Simulation summary

formula & system & functional & remark & result \\
\hline
amorphous ternary oxide containing indium and gallium in a mole ratio of 1 to 5 & Ga atom (bonded to 4 O; 3.61 Å from the defect) at an O vacancy holding one H (charge -1; as H on metal; the missing O was bonded to 1 In and 2 Ga; nearest metals Ga at 1.3 Å, Ga at 1.8 Å, In at 2.4 Å, Ga at 3.1 Å and Ga at 3.6 Å) & HSE06 on r²SCAN geometries & such values missed their lab check; a learned potential made the glass; the structure isn't a minimum in HSE06; it may ionize in a larger cell; metals trap two of the electrons, and in HSE06 such forms are almost never as stable as charge +1 & ⁷¹Ga NMR quadrupolar coupling parameter C_Q 12.5 MHz \\
amorphous ternary oxide containing gallium and zinc in a mole ratio of 5 to 1 & Ga atom (bonded to 4 O; 3.82 Å from the defect) at an O vacancy with one H 4.0 Å away (charge +1; as H on metal; the missing O was bonded to 3 Ga; the metals nearest to the vacant site are Ga at 1.7 Å, Ga at 2.1 Å, Ga at 2.4 Å, Ga at 3.0 Å and Ga at 3.4 Å) & r2SCAN & such values missed their lab check; a learned potential made the glass; includes a lasting rearrangement of the glass & ⁷¹Ga NMR quadrupolar coupling parameter C_Q -16.7 MHz; η (EFG) 0.54 \\
amorphous ternary oxide containing gallium and zinc in a mole ratio of 1 to 1 & Ga atom (with a share of the trapped electrons; neighbours O at 1.86, 1.97 and 2.11 Å; nearest metal Zn at 2.59 Å; 1.55 Å from the defect) at an O vacancy (charge 0; the missing O was bonded to 2 Ga and 1 Zn; nearest metals Ga at 1.6 Å, Zn at 1.7 Å, Ga at 2.8 Å, Zn at 3.0 Å and Ga at 3.2 Å) & r2SCAN & such values missed their lab check; a learned potential made the glass & ⁷¹Ga NMR quadrupolar coupling parameter C_Q -30.4 MHz; η (EFG) 0.66 \\
amorphous ternary oxide containing indium and gallium in a mole ratio of 1 to 2 & Ga atom (bonded to 5 O; 3.94 Å from the defect) at an O vacancy holding one H (charge +1; as H on metal; the missing O was bonded to 2 In and 1 Ga; nearest metals Ga at 1.9 Å, In at 2.7 Å, Ga at 3.0 Å, Ga at 3.2 Å and In at 3.2 Å) & HSE06 on r²SCAN geometries & such values missed their lab check; a learned potential made the glass & ⁷¹Ga NMR quadrupolar coupling parameter C_Q 17.5 MHz \\
amorphous mixed oxide of indium, gallium and zinc in the atomic proportions 1:4:1 & Ga atom (bonded to 4 O at 1.82 to 1.88 Å) (the 3rd highest in coupling of 3 such), no defects, quench #6 & r2SCAN & such values missed their lab check; a learned potential made the glass & ⁷¹Ga NMR quadrupolar coupling parameter C_Q -12.6 MHz; η (EFG) 0.47 \\
amorphous mixed oxide of indium, gallium and zinc in the atomic proportions 2:3:1 & Ga atom (bonded to 5 O; 3.88 Å from the defect) at an O vacancy holding one H (charge +1; as H on metal; the missing O was bonded to 1 In, 1 Ga and 2 Zn; nearest metals Zn at 1.9 Å, Zn at 2.0 Å, Ga at 2.1 Å, In at 2.4 Å and In at 3.3 Å) & LAK on r²SCAN geometries & such values missed their lab check; a learned potential made the glass; the sign means little, as η is near 1 & ⁷¹Ga NMR quadrupolar coupling parameter C_Q -10.8 MHz \\
amorphous ternary oxide containing gallium and zinc in a mole ratio of 1 to 5 & Ga atom (bonded to 4 O; 3.35 Å from the defect) at interstitial H (charge -1; as H on metal; nearest metals Zn at 1.6 Å, Zn at 1.7 Å, Ga at 3.3 Å, Zn at 3.4 Å and Zn at 3.5 Å) & r2SCAN & such values missed their lab check; a learned potential made the glass; usually not the lowest form at this charge; includes a lasting rearrangement of the glass & ⁷¹Ga NMR quadrupolar coupling parameter C_Q 6.8 MHz; η (EFG) 0.18 \\
Ga$_{2}$O$_{3}$ in the amorphous phase & Ga atom (bonded to 4 O; 3.59 Å from the defect) at an O vacancy with one H 2.5 Å away (charge -1; as H on metal; the missing O was bonded to 3 Ga; the metals nearest to the vacant site are Ga at 1.1 Å, Ga at 1.6 Å, Ga at 2.5 Å, Ga at 3.1 Å and Ga at 3.4 Å) & r2SCAN & such values missed their lab check; a learned potential made the glass; metals trap two of the electrons & ⁷¹Ga NMR quadrupolar coupling parameter C_Q 16.6 MHz; η (EFG) 0.45 \\
amorphous In-Ga-Zn oxide (In:Ga:Zn = 3:2:1) & Ga atom (with a share of the trapped electrons; neighbours O at 1.88, 1.92, 1.93 and 2.19 Å; nearest metal In at 2.85 Å; 1.76 Å from the defect) at an O vacancy holding one H (charge -1; as H on metal; the missing O was bonded to 1 In, 1 Ga and 1 Zn; nearest metals In at 1.7 Å, Ga at 1.8 Å, Ga at 2.7 Å, Ga at 3.1 Å and In at 3.7 Å) & r2SCAN & such values missed their lab check; a learned potential made the glass; metals trap two of the electrons, and in HSE06 such forms are almost never as stable as charge +1; includes a lasting rearrangement of the glass & ⁷¹Ga NMR quadrupolar coupling parameter C_Q 5.9 MHz; η (EFG) 0.59 \\
amorphous mixed oxide of indium, gallium and zinc in the atomic proportions 3:1:1 & Ga atom (bonded to 4 O at 1.83 to 1.97 Å), no defects, quench #5 & HSE06 on r²SCAN geometries & such values missed their lab check; a learned potential made the glass & ⁷¹Ga NMR quadrupolar coupling parameter C_Q 23.7 MHz \\
amorphous ternary oxide containing gallium and zinc in a mole ratio of 2 to 1 & Ga atom (bonded to 5 O; 3.30 Å from the defect) at interstitial H (charge -1; as H on metal; nearest metals Zn at 1.7 Å, Ga at 1.7 Å, Ga at 3.2 Å, Ga at 3.3 Å and Ga at 3.4 Å) & LAK on r²SCAN geometries & such values missed their lab check; a learned potential made the glass; usually not the lowest form at this charge; includes a lasting rearrangement of the glass & ⁷¹Ga NMR quadrupolar coupling parameter C_Q 14.8 MHz \\
amorphous In-Ga oxide (In:Ga = 1:1) & Ga atom (neighbours O at 1.82, 1.87, 1.93 and 2.33 Å; H at 1.55 Å; nearest metal Ga at 3.01 Å; 1.55 Å from the defect) at interstitial H (charge -1; as H on metal; nearest metals Ga at 1.5 Å, Ga at 1.7 Å, Ga at 2.9 Å, In at 3.0 Å and In at 3.3 Å) & HSE06 on r²SCAN geometries & such values missed their lab check; a learned potential made the glass; usually not the lowest form at this charge; the sign means little, as η is near 1 & ⁷¹Ga NMR quadrupolar coupling parameter C_Q -19.3 MHz; η (EFG) 0.92 \\